DFT results

We ran DFT (r2SCAN) on Ga3Al3NP5 [Cm, No. 8] (remark: doubtful: it includes the strain energy of another functional's geometry) and found that its energy of formation is -0.6 eV per atom.

We ran PET-OMat-S (machine-learned potential) on ordered Sc0.25In0.75N [Pm-3m, No. 221] and found that its energy of formation is -0.3 eV per atom.

We ran SCAN on Pt3Hg3Ga2 [Pm, No. 6] (remark: doubtful: it includes the strain energy of another functional's geometry) and found that its energy of formation is -0.2 eV per atom.

We ran PET-OMat-S (machine-learned potential) on LuFeTe3 [Pm-3m, No. 221] and found that its energy of formation is 0.0 eV per atom.